3C-carborundum (F-43m), Cu$_{\mathrm{Si}}$ by hybrid DFT (HSE06) => distance from the Cu atom to its nearest neighbour, C (charge -2) 2.01 Å, displacement of the Cu atom from the lattice site (charge -2) 0.01 Å
C (Fd-3m), interstitial Cu by hybrid DFT (HSE06) => distance from the Cu atom to its nearest neighbour, C (charge +1) 1.72 Å, distance from the Cu atom to its nearest neighbour, C (charge 0) 1.67 Å, distance from the Cu atom to its nearest neighbour, C (charge -2) 1.71 Å